First-principles data

When CrGaSe3 (Cmc21) is calculated with rev-vdW-DF2, the computed band-gap energy is 0.5 eV.
When a two-dimensional structure of InGeS3 is calculated with mBEEF, the IP is 6.1 eV.
We ran HSE06 on a SnNa4Se4(001) slab (No. 114) (10.9 Å thin film) and found that its IP is 6.3 eV.
We ran PBEsol on a Sn4Ni2Ca3(010) slab (No. 12) (9.1 Å thin film) and found that its density of states within about 0.2 eV of the Fermi energy is 0.629 states/eV per atom.
We ran r²SCAN on the point defect C_N (site 2 of 2) in Ti2HfMg3N6 (No. 12) (1 of 18 replaced) and found that its substitutional energy is 4.0 eV.
When the point defect Pb_Fe in FeAsO4 (No. 31) (1 of 4 replaced) is calculated with PBEsol (remark: not the ground state), the lattice parameter a is 6.080 Å, the cell length b is 5.050 Å, the c lattice constant is 4.972 Å, the doped-site bond distance d_avg, averaged over the 6 nearest neighbours is 2.438 Å and the lattice volume change on a per-atom basis is 12.96 %.
We ran PBEsol on the neutral point defect V_Ni (next to 2 Fe, 6 Ni and 4 Pt) in Ni3Pt4Fe (No. 99) (32-atom supercell, referenced to the pure elements) and found that its formation energy is 1.5 eV.
We ran r2SCAN+SOC on W4TaSi10 (No. 139) and found that its density of states within about 0.4 eV of the Fermi energy is 0.161 states/eV per atom.